| Crystal | Symmetry | Functional | Hole mass (harmonic mean over directions) [m_e] |
|---|---|---|---|
| ordered ReS0.5Se0.5Te | P-1 | DFT (LDA) | 0.527 |
| molybdenum dichloride dioxide (MoO2Cl2) | Cc | rVV10 | 2.097 |
| HfTl2Br2I4 | C2/m | DFT-r2SCAN | 1.240 |
| HgBaKSb | F-43m | DFT-r2SCAN | 0.415 |